Simulation summary

formula; symmetry; method; result
NbV2; P63/mmc; r²SCAN; "absorptive part of the interband relative permittivity at 0.5 eV 71; absorptive part of the interband relative permittivity at 0.75 eV 55; absorptive part of the interband relative permittivity at 1 eV 53; absorptive part of the interband relative permittivity at 1.25 eV 46; absorptive part of the interband relative permittivity at 1.5 eV 45; absorptive part of the interband relative permittivity at 2 eV 40"
MgFeBr4; C2/m; r²SCAN+U+rVV10; "average volume of magnesium atoms by Bader partitioning 5.8 Å3; average volume of iron atoms by Bader partitioning 11.8 Å3; average volume of bromine atoms by Bader partitioning 34.6 Å3"
Pt3AgAu2; P-3m1; r²SCAN; "absorptive part of the interband relative permittivity at 3 eV 10; absorptive part of the interband relative permittivity at 5 eV 5.2"
ScBaHS₂; P4/mmm; r²SCAN; "Sc NQCC (absolute value) 7.87 MHz; highest Sc NQR frequency 1.69 MHz; zz component of the H electric-field-gradient tensor in its principal axis system 0.72 ×10²¹ V/m²; asymmetry parameter of the electric field gradient at H 0.00; H NQCC (absolute value) 0.050 MHz; highest H NQR frequency 0.037 MHz"